Computed values

amorphous Al2O3 with 7.2 OH/nm², reaction [C2H5O]* + Ru(EtCp)2 → EtCp* + [C2H5O]Ru(EtCp) (Ru(EtCp)2 = bis(ethylcyclopentadienyl)ruthenium) at a full inhibitor layer of ethanol (bound by EtOH + OH* → C2H5O* + H2O; 5.4 per nm²), less one molecule per cell,, lateral cell area: 1.11 nm² by HSE06-D3(BJ)//r2SCAN+rVV10 (remark: not checked against measurements; one patch of a glass that a learned potential made; the slab has a lower form) => ΔE, separated reactants → separated products 3.81 eV
low-density amorphous InGaZnO4 (5.53 g/cm³), O atom (bonded to 3 Ga; 3.58 Å from the defect) at interstitial H (charge -1; as H on metal; nearest metals Zn at 1.6 Å, Zn at 1.7 Å, In at 3.2 Å, In at 3.4 Å and Zn at 3.4 Å) by r2SCAN meta-GGA (remark: such values missed their lab check; a learned potential made the glass; usually not the lowest form at this charge) => ¹⁷O NMR quadrupolar coupling parameter C_Q 5.62 MHz, EFG asymmetry parameter η 0.12
N occupying the oxygen site in amorphous 3:1:2 In-Ga-Zn oxide, O site originally coordinated by Ga (1.80 Å) and two In (2.07 and 2.24 Å) by HISS (remark: a learned potential made the glass; not checked against measurements, and a related check on crystals missed; a single hole may be bound too weakly; one site in one model) => effective Hubbard correlation energy U of the defect -0.14 eV
Si-for-Sc substitution at the coincidence-site-lattice interface of Al3Sc(111) with O-terminated α-quartz SiO2(0001), Sc-site substitutional solute 2.0 Å off the interface plane, 1 solute per 0.87 nm², 3:4 surface-cell ratio, 30° in-plane rotation, SiO2 under 1.7% and 1.7% strain by r2SCAN meta-GGA (remark: not checked against measurements; an idealized interface, with no sites tried inside the SiO2; the partner has distorted; a lower structure may exist; the solute relaxes over 1 Å off that site) => E_seg vs. substitutional solute in bulk Al3Sc (E_seg < 0: segregation favored) -1.21 eV
Si-I, nitrogen at an interstitial site next to an arsenic substitutional, charge 0, Cs symmetry, local vibrational mode: the highest of 3 by HSE06 at r2SCAN's lattice => harmonic mode frequency ω (64-site supercell, Brillouin zone sampled at one point) 1026 cm^-1
amorphous In-Ga-Zn-O (In:Ga:Zn = 1:1:4), O atom (bonded to 2 In, 1 Ga and 1 Zn at 1.91 to 2.30 Å), pristine, quenched model 4 by LAK on r2SCAN geometries (remark: such values missed their lab check; a learned potential made the glass; the sign means little, as η is near 1) => ¹⁷O NMR quadrupolar coupling parameter C_Q -2.59 MHz
a 4-atom Au cluster on a free monolayer of MoS2, with one top S in 16 missing, lowest form found, unreacted with the surface by rev-vdW-DF2 (remark: the same calculation in r2SCAN+rVV10 missed its lab check) => formation energy per metal atom (reference: bulk metal) 0.91 eV, average binding energy per atom of the supported cluster, free-atom reference (positive = bound) 2.46 eV
bixbyite In2O3 (space group Ia-3), vacancy on O's site, charge +2, no free-carrier scattering, 1e20 defects/cm³, 300 K, relaxation-time approximation by HSE06 (partly with r2SCAN force constants) + T-matrix and Boltzmann transport (remark: the same calculation in r2SCAN missed its lab check on dopants that give free carriers; the defect's scattering is probably a little low; the change in the bonds probably reaches beyond the atoms calculated; a lower structure may have been missed; this charge state may not be the stable one) => frequency at which the cumulative κ_L reaches 50% of its total 1.4 THz, phonon mean free path at 50% cumulative thermal conductivity 110 nm
wurtzite-structure GaN with 6.25% anion-site occupancy by oxygen and 2.08% charge-compensating metal-site vacancies, supercell of Ga47N45O3, σ_ij = 0 for all components by GGA-PBEsol (remark: not checked against measurements) => lattice parameter a 3.184 Å, unit-cell parameter c 5.179 Å
a free-standing (-111) film of 5 cation layers cut from monoclinic (P21/c) HfO2, with 2 H2O taken up on each face per 44 Å² cell by r2SCAN on r2SCAN+rVV10 geometries (remark: not checked against measurements) => total energy referenced to the bulk monoclinic (P21/c) crystal and isolated H2O molecules at T = 0 K 60.1 meV per cation
a-Si:H with 10 at.% H (H12Si108 model), one CO2 molecule, at the bottleneck of a single glass model, 16-ring of Si atoms, centered 1.52 Å from the nearest atom of the undeformed glass, closest gas–glass pair C–H at 1.97 Å by r2SCAN+rVV10 (remark: not checked against measurements; a learned potential made the glass; for the intact gas, which may also react with the glass) => percolation barrier for permeation through the glass, measured from the free gas 1.44 eV, activation energy for diffusion, from the most stable site to the top of the easiest path through the glass 1.35 eV, ΔE_ZPE for the barrier to permeation 0.03 eV
Se1 Zn1 (space group F-43m, #216), coherent (111) twin boundary, rotation twin, in-plane biaxial strain of −2% by HSE06 on r2SCAN geometries => potential energy offset for electrons across the fault, cation-face side minus anion-face side 0.002 eV
amorphous indium-zinc oxide (2:1 In:Zn), In atom (bonded to 6 O; 2.94 Å from the defect) at interstitial H (charge +1; as a hydroxyl; nearest metals Zn at 2.4 Å, Zn at 2.5 Å, In at 2.6 Å, In at 2.7 Å and In at 2.9 Å) by LAK on r2SCAN geometries (remark: such values missed their lab check, which had only other elements; a learned potential made the glass) => nuclear quadrupole interaction constant C_Q(¹¹⁵In) -283 MHz
low-cristobalite SiO2(101) with 4.9 single silanol groups per square nanometre, reaction O-Sn(NMe2)3* → O-SnH(NMe2)2* + MeN=CH2 (β-hydride elimination; following O-H* + Sn(NMe2)4 → O-Sn(NMe2)3* + HNMe2; the grafted Sn is bonded to one O of the surface), 1.63 nm² slab cell by rev-vdW-DF2//r2SCAN+rVV10 (remark: not checked against measurements) => ΔE‡ 2.08 eV
(CH3)3CN adlayer on the Si-terminated (10-11) surface of hexagonal MoSi2, simulation cell of 1.78 nm² in the surface plane by RPBE//rev-vdW-DF2 (remark: not checked against measurements; the surface itself rearranges; at best metastable in rev-vdW-DF2; may be far too high, as forms that rebuild the surface were set aside) => ΔE_f per adsorbate at θ = 5.1 nm⁻² (ref. CH4(g), NH3(g), H2(g)) 5.69 eV
amorphous Si3N4 with 4.3 NH2 and 4.3 NH per nm², reaction [C4H11N]* + MoCl5 → [C4H11N]·MoCl5 at a full inhibitor layer of butylamine (bound by BuNH2 → C4H11N*; 1.7 per nm²), less one molecule per cell,, 1.16 nm² cell, gas at 10 Pa by transition-state theory on HSE06-D3(BJ)//r2SCAN+rVV10 (remark: not checked against measurements; its edge-sharing tetrahedra may be unusually reactive; its electronic state is in doubt; one patch of a glass that a learned potential made; the slab has a lower form; with estimated vibrations) => log10(r_net / s⁻¹) per site at 250 °C, competing reactions neglected -10.7, log10(r_net / s⁻¹) per site at 400 °C, competing reactions neglected -6.6, log10(r_net / s⁻¹) per site at 550 °C, competing reactions neglected -5.7
gas-phase ion-pair formation e⁻ + AuMe(CO) → Au(CO)⁺ + CH3⁻ + e⁻ by PBE0-D3(BJ)//ωB97X-D3(BJ) (remark: not checked against measurements) => thermodynamic energy threshold E_thr at 0 K 11.10 eV
amorphous form of Ga2O3, O vacancy (charge +1; the missing O was bonded to 2 Ga; nearest metals Ga at 1.7 Å, Ga at 1.9 Å, Ga at 3.0 Å, Ga at 3.5 Å and Ga at 3.6 Å) by LAK on r2SCAN geometries (remark: not checked against measurements; a learned potential made the glass; this form is never the stable one in HSE06) => RMS field spread σ_B of the whole In, Ga and H EPR hyperfine pattern about its center of gravity 120.5 mT, rms width of the whole ESR spectrum from In, Ga and H hyperfine coupling with the dominant nucleus omitted 4.7 mT, effective fraction of the ~180-atom cell over which the spin is delocalised (participation ratio) 0.027
the aqueous cleavage of the Si-N bond of Si(NHSiH3)2(NH2)-NH2 (a cluster model of silicon nitride) by HF, 3 further explicit waters, etchant at 1 mol/L, associative path by r2SCAN-D4/SMD//B3LYP-D4 (remark: this method missed its lab check; ωB97M-V's Si-N barriers are far below those from measured etch rates) => overall free-energy barrier ΔG‡ (25 °C, largest climb from the reactants or any earlier minimum) 24.4 kJ/mol, base-10 logarithm of the per-bond Eyring rate in s⁻¹ at 25 °C and an etchant concentration of 1 mol L⁻¹ 8.5
amorphous gallium-zinc oxide (5:1 Ga:Zn), Ga atom (bonded to 4 O; 3.81 Å from the defect) at interstitial H (charge -1; as a hydroxyl; nearest metals Ga at 2.3 Å, Zn at 2.8 Å, Ga at 3.0 Å, Ga at 3.1 Å and Ga at 3.1 Å) by r2SCAN meta-GGA (remark: such values missed their lab check; a learned potential made the glass; metals trap two of the electrons, and in HSE06 such forms are almost never as stable as charge +1) => quadrupole interaction constant C_Q of the ⁷¹Ga nucleus 12.2 MHz, EFG asymmetry parameter η 0.79
cleavage of the Si–Ge bond by aqueous HF2⁻ in the SiH2F-GeH3 cluster model of SiGe, with 3 extra explicit water molecules and 1 M etchant, via an associative route by LC-ωPBE-D3(BJ)/SMD//B3LYP-D4 (remark: this method missed its lab check; the change with temperature is unreliable; ωB97M-V's barriers for Ge and SiGe are far above those from measured etch rates) => base-10 logarithm of the per-bond Eyring rate in s⁻¹ at 80 °C and an etchant concentration of 1 mol L⁻¹ 1.4
surface reaction H2O(ads) + O(ads) → 2 OH(ads) on Al/Rh-terminated RhAl(110) by optB88-vdW//rev-vdW-DF2 (remark: not checked against measurements) => Δ_rE for separately adsorbed species -0.24 eV
amorphous In-Ga-Zn-O (In:Ga:Zn = 5:1:3), In atom (bonded to 6 O; 2.76 Å from the defect) at interstitial H (charge +1; as a hydroxyl; nearest metals Zn at 2.4 Å, In at 2.6 Å, Ga at 2.6 Å, In at 2.8 Å and In at 3.1 Å) by LAK on r2SCAN geometries (remark: such values missed their lab check, which had only other elements; a learned potential made the glass) => nuclear quadrupole interaction constant C_Q(¹¹⁵In) 262 MHz
thiophene adsorbed on bare RuAl(110), coverage 1.00 per nm², reacted: its S on 1 Al and 2 Ru, 1 of its C on 1 Al and 2 Ru, 1 of its C on 1 Ru, 2 of its C on 1 Al and 1 Ru, rearranged, and in the adsorbate 1 S-C bond opened by r2SCAN+rVV10 (remark: this method missed its lab check; other products may be lower) => ΔE_ads, reactive, from the gas phase (exothermic < 0) -3.01 eV
the aqueous cleavage of the Si-Br bond of SiH2(SiH3)-Br (a cluster model of silicon after a halogen's etch) by water, 3 further explicit waters, in pure water, associative path by DLPNO-CCSD(T)/CBS//B3LYP-D4 plus ωB97M-V/SMD solvation (remark: this method missed its lab check; the change with temperature is unreliable; rough, as its top isn't a saddle) => base-10 logarithm of the per-bond Eyring rate (s⁻¹) in neat water at 80 °C 7.8, base-10 logarithm of the per-bond Eyring rate (s⁻¹) in neat water at 160 °C 7.5
C1 Si1 (space group P63mc, #186), Ti substituting for Si at the (0001) stacking fault, (4,1) in Zhdanov notation,, 4H polytype, Zhdanov notation read towards the Si face, charge state 0 by r2SCAN (VASP) => Bader charge on Ti at the site closest to the fault plane 1.8 e, distance from Ti on the site closest to the fault plane to its nearest C neighbor 1.997 Å, off-site shift Δr(Ti) at the site closest to the fault 0.00 Å, Bader charge of Ti far from the fault 1.8 e, shortest nearest-neighbour distance d(Ti–C) at a site remote from the fault 2.000 Å, Ti off-site displacement (far from the fault plane) 0.05 Å
bare (-111) surface of monoclinic ZrO2, C atom (bonded to O and Mo, and to O of the surface) of intact adsorbed Mo(CO)6, coverage 0.75 × 10¹⁴ cm⁻² by r2SCAN+rVV10 => bonded C–O distance 1.27 Å, bonded C–Mo distance 2.22 Å, C–O bond length to the surface 1.32 Å, z − z(top heavy atom of the adsorbate-free surface) 1.2 Å
gaseous GeCl2(OiPr)⁺, singlet, cation of: dichloro(isopropoxo)germanium by ωB97X-D3(BJ) (remark: the ion is at best metastable) => Ge Hirshfeld charge 0.73 e, minimum Hirshfeld charge on a single Cl atom 0.07 e, most positive stockholder (Hirshfeld) charge of any Cl atom 0.08 e, Hirshfeld charge of the isopropoxy group 0.12 e
polar Pca2₁ phase of ZrO2 with 6.25 cat.% Er and compensating vacancies on 1.56% of O sites, σ = 0, Zr30Er2O63 SQS (one configuration), homogeneous P reversal through Pbcm, O anions traversing the metal planes by HSE06 on r2SCAN+rVV10 geometries (remark: not checked against measurements) => energy barrier for polarization reversal 165.3 meV per formula unit
splitting of the Si–N linkage of Si(NHSiH3)3-NH2 (a molecular model of silicon nitride) by a pair of HF molecules in aqueous media, associative mechanism, 3 additional explicit waters, preformed etchant complex at 1 mol/L by PBE0-D3(BJ)/SMD//B3LYP-D4 (remark: this method missed its lab check) => Gibbs energy change ΔG for forming the prereaction complex from the separated reactants at 25 °C -15.0 kJ/mol, relative Gibbs energy of TS1 (Si-F formation, 25 °C, separated reactants taken as zero) 20.4 kJ/mol, ΔG(separated reactants → intermediate adduct) at 25 °C -31.4 kJ/mol, ΔG of TS2 vs. separated reactants (Si–N cleavage, 25 °C) -12.5 kJ/mol, ΔG of the product complex vs. separated reactants (25 °C) -80.7 kJ/mol
clean TiN(100) vs. a-SiO2 with 4.1 OH/nm², initial uptake of tricarbonyl(1,3-cyclohexadiene)ruthenium after the inhibitor butanethiol (100 Pa; a full layer wherever it stays), gas-phase precursor at a pressure of 10 Pa by transition-state theory on rev-vdW-DF2//r2SCAN+rVV10 (no better than guessing on published processes) (remark: this method missed its lab check on sticking probabilities; first steps on ideal surfaces, not a film's selectivity; one patch of a glass that a learned potential made; the limits are for a further step that takes 1 s or no time; the slab has a lower form; this approach missed its lab check on selectivity; uptake on SiO2 may be too low; uptake on TiN(100) is rough) => lower-bound log₁₀ uptake-rate ratio, TiN(100)/SiO2, at 150 °C -63.1, lower-bound log₁₀ uptake-rate ratio, TiN(100)/SiO2, at 250 °C -51.1, lower-bound log₁₀ uptake-rate ratio, TiN(100)/SiO2, at 350 °C -42.9, upper limit of the base-10 logarithm of the uptake rate on TiN(100) relative to SiO2 at 150 °C -53.7, upper limit of the base-10 logarithm of the uptake rate on TiN(100) relative to SiO2 at 250 °C -41.7, upper limit of the base-10 logarithm of the uptake rate on TiN(100) relative to SiO2 at 350 °C -35.2
an As dangling bond (backed by two Ga) near the interface of Al2O3 on As-terminated GaAs(001), 0.7 Å into the GaAs from interface 1, the upper As-terminated (001) face of GaAs against Al2O3, total charge 0, reaction: among the atoms of As• + HF, a step that breaks As-As, O-Al and F-H and forms As-H, As-As and Al-F by r2SCAN+rVV10 (remark: one path at one site in one model; may include a change elsewhere in the stack; not checked against measurements) => asymptotic reaction energy (separated reactants to separated products) -0.08 eV